Simulation summary

Nb4Ta (I4/m, tetragonal), Mo_{Ta}, 1 out of 5 / r2SCAN / N(E) within ~0.4 eV of EF 1.315 states/eV per atom
AlCuPt2 (P4/mmm, tetragonal) / SCAN / N(E) within ~0.4 eV of EF 0.210 states/eV per atom